r2SCAN meta-GGA run on BaMgPO4F in C2/c finished: ρ = 4.289 g/cm^3, nearest-neighbor distance averaged over all atoms = 1.761 Å, a = 6.893 Å, lattice parameter b = 9.270 Å, c lattice constant = 7.131 Å, β angle of the conventional unit cell = 110.5 deg
AM05+SOC run on LaPdAs in I41md finished: DOS near EF (about ±0.2 eV) = 0.493 states/eV per atom
r2SCAN meta-GGA run on Hg3ZnS3Te in R3m finished: mean atomic volume = 26 Å³/atom
DD-RSH-CAM run on ordered In0.4Ga0.4Al0.2P in Imm2 finished: calculated energy gap = 2.3 eV
evGW@r2SCAN run on SiH3Br in Cmc21, at a pressure of 4 GPa finished: calculated direct band gap = 7.750 eV
AM05 run on In4Cu4BiSb3 in P-43m finished: heat of formation = 0.0 eV atom⁻¹
HSE06 hybrid DFT run on BaLaAgS3 in Cmcm finished: a = 4.248 Å, lattice parameter b = 13.80 Å, c lattice constant = 10.80 Å, ρ = 5.041 g/cm^3, nearest-neighbor distance averaged over all atoms = 2.702 Å, average bond length from Ag to its 4 closest atoms = 2.555 Å
HSE12s run on B2 CoFe finished: calculated energy gap = 0.0 eV; vs measured: CoFe (phase not stated): band gap = 0 eV (metallic, no gap)
HISS+SOC run on K2NaInI4 in P2/m, +1.5% [010] uniaxial strain, lateral dimensions fixed finished: calculated direct band gap = 3.670 eV
r2SCAN meta-GGA run on Ag4ZnCuAl2 in Cmmm (remark: without LO-TO splitting) finished: top zone-centre optical mode = 251 1/cm
r2SCAN+D3(BJ) run on ReMoS3Te in P3m1, at a pressure of 6 GPa finished: relative volume change = -8.185 %
r2SCAN+D3(BJ) run on AsPO2F6 in P-1, at a pressure of 2 GPa finished: a = 5.218 Å, lattice parameter b = 6.714 Å, c lattice constant = 6.905 Å, ρ = 3.578 g/cm^3, nearest-neighbor distance averaged over all atoms = 1.607 Å, minimum first-shell coordination distance d_min of F = 1.507 Å
PBEsol+DMFT run on TaNbMoAu in F-43m finished: maximum PM-phase persistent d-shell moment = 0.136 μB, highest instantaneous on-site magnetic moment of the d electrons = 1.754 μB, QP mass enhancement = 1.066
DFT-LDA run on Au3TaSe4 in P-43m finished: c44 = 14.05 GPa, Poisson's ratio from the Hill-averaged bulk and shear moduli = 0.294, polycrystalline longitudinal sound velocity = 2.703 km s⁻¹, vt (polycrystal) = 1.460 km s⁻¹, elastic-constant Debye temperature TD = 162.9 K
BLYP+U run on Be3PbS3Se in P3m1 finished: calculated direct band gap = 0.836 eV
vdW-DF3-opt1 run on Sr3Sc2O6 in I4/mmm, (001) biaxial strain, ε = +1.2% finished: mean atomic volume = 15 Å³/atom